LAK on r2SCAN geometries gives a Ga atom (bonded to 4 O; to 5 O without the defect; 2.31 Å from the defect) at interstitial H (charge -1; as a hydroxyl; nearest metals Ga at 2.3 Å, Zn at 2.5 Å, Zn at 2.6 Å, In at 3.0 Å and Zn at 3.1 Å) in amorphous InGaZnO₄ quenched at 3 K/ps (remark: such values missed their lab check; a learned potential made the glass; it may ionize in a larger cell; metals trap two of the electrons, and in HSE06 such forms are almost never as stable as charge +1) a gallium-71 quadrupolar coupling C_Q of 4.2 MHz.